DFT results

| Crystal | Space group | Method | Result |
|---|---|---|---|
| SrOsCl6 | R-3m | r2SCAN+rVV10 | magnitude of the spin contribution to the osmium magnetic moment in the presence of SOC 1.01 μB |
| calcium titanium tantalum oxide (Ca2TiTaO6) | No. 12 | r2SCAN+U | magnitude of the spin contribution to the titanium magnetic moment in the presence of SOC 0.65 μB |